DFT results

* orthorhombic Mg1 S1 Se1 Zn1 (Pmm2), under 2 GPa: PBEsol theoretical band gap Eg 2.07 eV
* tetragonal C1 Co2 Ru1 Sc1 (P4/mmm): WC theoretical band gap Eg 0.00 eV
* hexagonal Br1 F2 Na1 (P63/mmc), under 16 GPa: GW (G0W0 from r2SCAN) theoretical band gap Eg 4.31 eV
* tetragonal Cu2 Ga1 In1 S4 (I-42m): r2SCANh theoretical band gap Eg 1.26 eV
* orthorhombic Cd1 Pd1 (Pmma): LDA theoretical band gap Eg 0.00 eV
* Cu2SiTe3 (Cmc21): HISS theoretical band gap Eg 1.02 eV
* Mg4Zn4S7Se (P3m1): HSE06 theoretical band gap Eg 3.15 eV
* rhombohedral B2 K1 Nb1 O6 (R-3): r2SCAN+D3(BJ)-ATM theoretical band gap Eg 3.21 eV
* NbVB8 (C2/m): HSE06 theoretical band gap Eg 0.00 eV
* SrCaTiPtO6 (I-4): evGW0@r2SCAN theoretical band gap Eg 3.00 eV
* Sr3Sc2O6 (I4/mmm), +2.4% biaxial strain in the (001) plane, other dimensions held: r2SCAN theoretical band gap Eg 3.07 eV
* tetragonal N1 O1 V1 (I41md), constrained to the NbNO lattice: HSE06 theoretical band gap Eg 1.52 eV
* SnGeSe3 (R-3): HSE06 theoretical band gap Eg 0.00 eV
* rhombohedral Pt1 S1 Se1 (R-3m), [1-100], [0001] shear strain component = +3.6%: sX-LDA (remark: doubtful: the gap is so narrow that the bands may be crossed or inverted) theoretical band gap Eg 0.12 eV
* orthorhombic Pd1 V1 (Pmma), +0.75% uniaxial strain parallel to [100]: PBEsol+DMFT theoretical band gap Eg 0.00 eV
* SbNO (Cc), -0.5% biaxial strain in the (001) plane: rev-vdW-DF2 theoretical band gap Eg 1.06 eV